Calculated properties

With PBE0-D3(BJ)//ωB97X-D3(BJ), we obtain for the gas-phase ion-pair formation e⁻ + Si(OH)(OtBu) → Si(OH)⁺ + OtBu⁻ + e⁻ (remark: not checked against measurements) a 0 K thermochemical threshold energy of 9.74 eV.
Calculations on the gas-phase electron-impact dissociative ionization HfF2(OH)2 + e⁻ → OH⁺ + HfF2(OH) + 2e⁻ with PBE0-D3(BJ)//ωB97X-D3(BJ) (remark: not checked against measurements) yield a 0 K thermochemical threshold energy of 18.52 eV.
Calculations on the gas-phase dissociative electron attachment e⁻ + GeF4(NCMe) → GeF4⁻ + MeCN (NCMe: acetonitrile) with r2SCAN-D4//ωB97X-D3(BJ) (remark: not checked against measurements) yield a 0 K thermochemical threshold energy of -1.21 eV.
With r2SCAN-D4//ωB97X-D3(BJ), we obtain for the gas-phase dissociative electron attachment e⁻ + PH2I → PH2 + I⁻ (remark: not checked against measurements) a 0 K thermochemical threshold energy of -0.92 eV.
With r2SCAN-D4//ωB97X-D3(BJ), we obtain for the gas-phase dissociative ionization e⁻ + HfCp2(OH) → HfCp(OH)⁺ + Cp + 2 e⁻ (remark: not checked against measurements) a 0 K thermochemical threshold energy of 10.31 eV.
Calculations on the gas-phase dissociative ionization e⁻ + SiHF2Cl → SiHF2⁺ + Cl + 2 e⁻ with r2SCAN-D4//ωB97X-D3(BJ) (remark: not checked against measurements) yield a 0 K thermochemical threshold energy of 13.45 eV.
With B2GP-PLYP-D3(BJ)//ωB97X-D3(BJ), we obtain for Ag⁻ formation from gaseous Ag(O2CH) by electron attachment with loss of neutral O2CH (remark: not checked against measurements) a 0 K thermochemical threshold energy of 2.05 eV.
With B2GP-PLYP-D3(BJ)//ωB97X-D3(BJ), we obtain for the gas-phase dissociative electron attachment e⁻ + Ru(allyl)2(CO) → Ru(allyl)2⁻ + CO (remark: not checked against measurements) a 0 K thermochemical threshold energy of 0.92 eV.
With PBE0-D3(BJ)//ωB97X-D3(BJ), we obtain for the gas-phase dissociative ionization e⁻ + AlCl(OiPr) → Al(OiPr)⁺ + Cl + 2 e⁻ (remark: not checked against measurements) a 0 K thermochemical threshold energy of 11.56 eV.
With B2GP-PLYP-D3(BJ)//ωB97X-D3(BJ), we obtain for the gas-phase dissociative electron attachment e⁻ + C2F3Cl → CF2CCl + F⁻ (parent molecule: chlorotrifluoroethylene) (remark: not checked against measurements) a 0 K thermochemical threshold energy of 1.63 eV.
With B2GP-PLYP-D3(BJ)//ωB97X-D3(BJ), we obtain for the gas-phase ion-pair formation e⁻ + Hf(OMe)3(SMe) → Hf(OMe)2(SMe)⁺ + OCH3⁻ + e⁻ (remark: not checked against measurements) a 0 K thermochemical threshold energy of 9.76 eV.
With PBE0-D3(BJ)//ωB97X-D3(BJ), we obtain for dissociative electron attachment to gas-phase MgCl(SH) producing MgCl⁻ and SH (remark: not checked against measurements) a 0 K thermochemical threshold energy of 1.91 eV.
With r2SCAN-D4//ωB97X-D3(BJ), we obtain for the gas-phase ion-pair formation e⁻ + WCl5(NCMe) → WCl4(NCMe)⁺ + Cl⁻ + e⁻ (NCMe: acetonitrile) (remark: not checked against measurements) a 0 K thermochemical threshold energy of 6.38 eV.
Calculations on the gas-phase dissociative ionization e⁻ + MoCp2H → MoCpH⁺ + Cp + 2 e⁻ with PBE0-D3(BJ)//ωB97X-D3(BJ) (remark: not checked against measurements) yield a 0 K thermochemical threshold energy of 11.16 eV.
Calculations on the gas-phase dissociative ionization e⁻ + AcOH → OAc⁺ (rearranged) + H + 2 e⁻ (parent molecule: acetic acid) with ωB97M-V//ωB97X-D3(BJ) yield a 0 K thermochemical threshold energy of 12.28 eV.
With r2SCAN-D4//ωB97X-D3(BJ), we obtain for the gas-phase dissociative ionization e⁻ + Cu(NEt2) → Cu⁺ + NEt2 + 2 e⁻ (remark: not checked against measurements) a 0 K thermochemical threshold energy of 10.28 eV.
With ωB97M-V//ωB97X-D3(BJ), we obtain for dissociative ionization of gas-phase ZrHF by electron impact to give ZrF⁺ + H + 2e⁻ (remark: not checked against measurements) a 0 K thermochemical threshold energy of 9.71 eV.
With ωB97M-V//ωB97X-D3(BJ), we obtain for dissociative electron ionisation of an isolated C2F5Cl molecule giving neutral CF2ClCF2, F⁺ and 2 outgoing electrons (parent molecule: chloropentafluoroethane) a 0 K thermochemical threshold energy of 22.75 eV.
Calculations on the O⁻ + OsCl4⁺ ion-pair channel of gas-phase OsOCl4 under electron impact with B2GP-PLYP-D3(BJ)//ωB97X-D3(BJ) (remark: not checked against measurements) yield a 0 K thermochemical threshold energy of 12.51 eV.
Calculations on the gas-phase electron-impact dissociative ionization e + SiH3OO → O2⁺ + SiH3 + 2e (parent molecule: silylperoxyl radical) with ωB97M-V//ωB97X-D3(BJ) (remark: not checked against measurements) yield a 0 K thermochemical threshold energy of 14.37 eV.
With B2GP-PLYP-D3(BJ)//ωB97X-D3(BJ), we obtain for the gas-phase dissociative ionization e⁻ + AlMe2(StBu) → AlMe2 + StBu⁺ (rearranged) + 2 e⁻ (remark: not checked against measurements) a 0 K thermochemical threshold energy of 10.30 eV.
With ωB97M-V//ωB97X-D3(BJ), we obtain for the gas-phase dissociative electron attachment e⁻ + BMe2(NEtMe) → BMe2 + NEtMe⁻ (remark: not checked against measurements) a 0 K thermochemical threshold energy of 4.72 eV.
With ωB97M-V//ωB97X-D3(BJ), we obtain for the gas-phase dissociative electron attachment e⁻ + CHF2O → COF2 + H⁻ (parent molecule: difluoromethoxy radical) (remark: not checked against measurements) a 0 K thermochemical threshold energy of -0.56 eV.
With B2GP-PLYP-D3(BJ)//ωB97X-D3(BJ), we obtain for the gas-phase electron-impact dissociative ionization e + La(SH)3 → La(SH)2⁺ + SH + 2e (remark: not checked against measurements) a 0 K thermochemical threshold energy of 9.61 eV.